Task: estimate the AM05 result for Pb4Ge3Sn in Cmm2 (+3% biaxial strain in the (100) plane, other dimensions held).
Answer: density of states within about 0.2 eV of the Fermi level 0.302 states/eV per atom

Task: estimate the DFT-PBEsol result for LaAu$_{6}$Si$_{2}$ in P4/mmm (+1.6% biaxial strain in (001), no Poisson relaxation).
Answer: density of states within about 0.2 eV of the Fermi level 0.377 states/eV per atom, energy relative to the unstrained cell 7.559 meV/atom and mean in-plane stress, positive in tension 3.899 GPa

Task: estimate the DFT-PBEsol result for PdAu$_{5}$ in C2/m.
Answer: density of states within about 0.2 eV of the Fermi level 0.333 states/eV per atom

Task: estimate the DFT (r2SCAN) result for Mn3Fe3Ga2 in Pmmm (remark: doubtful: the average over energy may be far from the value at the Fermi level itself, and can even change the other way).
Answer: density of states within about 0.2 eV of the Fermi level 0.654 states/eV per atom

Task: estimate the DFT (r2SCAN) result for anti-CdI2-type Ti2O in P-3m1.
Answer: density of states within about 0.2 eV of the Fermi level 0.323 states/eV per atom and mean Fermi velocity 4.237 10⁵ m/s

Q: What does DFT (r2SCAN) give for Mg$_{6}$AgGa$_{2}$ in P$\bar{6}$2m?
A: The density of states within about 0.2 eV of the Fermi level is 0.345 states/eV per atom.

Task: estimate the revTPSS result for BaIrIn$_{2}$ in Cmcm (pressure: 3 GPa).
Answer: density of states within about 0.2 eV of the Fermi level 0.460 states/eV per atom

Task: estimate the r²SCAN+SOC result for TaMoSi$_{2}$C$_{4}$ in P3m1.
Answer: density of states within about 0.2 eV of the Fermi level 0.397 states/eV per atom

Task: estimate the DFT-PBEsol result for ScPt$_{3}$Ge in P4mm.
Answer: density of states within about 0.2 eV of the Fermi level 0.366 states/eV per atom, shear modulus (Hill average) 47.96 GPa, Young's modulus (Hill average) 129.5 GPa, elastic constant C11 213.4 GPa, elastic constant C12 122.4 GPa and elastic constant C13 97.27 GPa

Task: estimate the rev-vdW-DF2 result for CrCl6 in P-31m.
Answer: density of states within about 0.2 eV of the Fermi level 0.778 states/eV per atom and largest spin moment on one atom 0.950 μB

Task: estimate the DFT (r2SCAN) result for In2AlPSb2 in F222.
Answer: density of states within about 0.2 eV of the Fermi level 0.387 states/eV per atom

Task: estimate the hybrid DFT (HSE06) result for ordered Cd$_{0.5}$Hg$_{0.5}$S$_{0.75}$Te$_{0.25}$ in Pmmm.
Answer: density of states within about 0.2 eV of the Fermi level 0.098 states/eV per atom